According to DFT (r2SCAN), Nb at the Zr position (NbZr) in InZr₃C (No. 221) (dopant: Nb, 8.33%) (remark: doubtful: the cells may differ in a second way, such as a distortion that only some of them made, so their differences needn't come from the stated change) has a D(E) averaged from about 0.4 eV below to about 0.4 eV above E_F of 0.532 states/eV per atom.